crystal  space group  functional  result
Sb2TeS2  C2/m  r2SCAN+rVV10  free path beyond which half of the heat is carried at 300 K by the Boltzmann equation in r2SCAN 8.4 nm; mean lattice thermal conductivity with one isotope of each element at 300 K by the Boltzmann equation in r2SCAN 1.06 W/(m K); share of the heat-carrying phonons' scattering that is by four-phonon collisions at 300 K by the Boltzmann equation in r2SCAN 18.6 %; lattice thermal conductivity in its best direction at 300 K by the Boltzmann equation in r2SCAN 2.05 W/(m K)
monoclinic Mg6Se5S  C2/m, no. 12  r2SCAN+rVV10  free path beyond which half of the heat is carried at 300 K by the Boltzmann equation in r2SCAN 39.2 nm; share of the heat-carrying phonons' scattering that is by four-phonon collisions at 300 K by the Boltzmann equation in r2SCAN 10.1 %
tetragonal VTaO4  I41md, no. 109  r2SCAN meta-GGA  free path beyond which half of the heat is carried at 300 K by the Boltzmann equation in r2SCAN 58.3 nm; share of the heat-carrying phonons' scattering that is by four-phonon collisions at 300 K by the Boltzmann equation in r2SCAN 6.4 %
orthorhombic NpAgCsS3  Cmcm, no. 63  r2SCAN+rVV10  free path beyond which half of the heat is carried at 300 K by the Boltzmann equation in r2SCAN 20.8 nm; share of the heat-carrying phonons' scattering that is by four-phonon collisions at 300 K by the Boltzmann equation in r2SCAN 13.0 %
monoclinic CrLiBr4  P2/m, no. 10  r2SCAN+rVV10  free path beyond which half of the heat is carried at 300 K by the Boltzmann equation in r2SCAN 14.0 nm; share of the heat-carrying phonons' scattering that is by four-phonon collisions at 300 K by the Boltzmann equation in r2SCAN 9.9 %
rhombohedral YGd3O6  R-3, no. 148  r2SCAN meta-GGA  free path beyond which half of the heat is carried at 300 K by the Boltzmann equation in r2SCAN 111.8 nm; share of the heat-carrying phonons' scattering that is by four-phonon collisions at 300 K by the Boltzmann equation in r2SCAN 2.6 %
orthorhombic In5As3Se3  Pmm2, no. 25  r2SCAN+rVV10  free path beyond which half of the heat is carried at 300 K by the Boltzmann equation in r2SCAN 36.7 nm; mean lattice thermal conductivity with one isotope of each element at 300 K by the Boltzmann equation in r2SCAN 3.28 W/(m K); share of the heat-carrying phonons' scattering that is by four-phonon collisions at 300 K by the Boltzmann equation in r2SCAN 33.0 %; rise in the lattice thermal conductivity in r2SCAN with dispersion forces at 300 K with one isotope of each element 0.83 %
La3AgO  Cmcm  r2SCAN meta-GGA  free path beyond which half of the heat is carried at 300 K by the Boltzmann equation in r2SCAN 13.9 nm; share of the heat-carrying phonons' scattering that is by four-phonon collisions at 300 K by the Boltzmann equation in r2SCAN 7.2 %; rise in the lattice thermal conductivity in r2SCAN at 300 K with one isotope of each element 0.07 %
RaMn2P2  I4/mmm  r2SCAN meta-GGA  free path beyond which half of the heat is carried at 300 K by the Boltzmann equation in r2SCAN 31.7 nm; share of the heat-carrying phonons' scattering that is by four-phonon collisions at 300 K by the Boltzmann equation in r2SCAN 9.5 %
orthorhombic MoBiO4  Cmcm, no. 63  r2SCAN meta-GGA  free path beyond which half of the heat is carried at 300 K by the Boltzmann equation in r2SCAN 6.3 nm; share of the heat-carrying phonons' scattering that is by four-phonon collisions at 300 K by the Boltzmann equation in r2SCAN 16.7 %; rise in the lattice thermal conductivity in r2SCAN at 300 K with one isotope of each element 0.53 %
Ca4RuO6  R-3c  r2SCAN meta-GGA  free path beyond which half of the heat is carried at 300 K by the Boltzmann equation in r2SCAN 22.1 nm; share of the heat-carrying phonons' scattering that is by four-phonon collisions at 300 K by the Boltzmann equation in r2SCAN 7.0 %
monoclinic Mn2TlS4  P2/m, no. 10  r2SCAN meta-GGA  free path beyond which half of the heat is carried at 300 K by the Boltzmann equation in r2SCAN 3.0 nm; share of the heat-carrying phonons' scattering that is by four-phonon collisions at 300 K by the Boltzmann equation in r2SCAN 16.7 %